With DFT (PBEsol), we obtain for the GaAl2AsSb2(010) surface (space group #44) (d_slab = 6.4 Å) a γ_surf of 0.7 J/m^2.